Fe5Pt3Ni4 (Pm, no. 6) by MACE-MPA-0 (machine-learned potential) → bulk modulus 190 GPa
ordered Ta0.5Nb0.5N (P3m1, no. 156) by MACE-MPA-0 (machine-learned potential) → bulk modulus 227 GPa